Calculated properties

matlockite-type SrIF; r²SCAN+U ΔSCF, scaled to measurement; estimated energy of Eu²⁺'s lowest 4f-5d absorption: 3.02 eV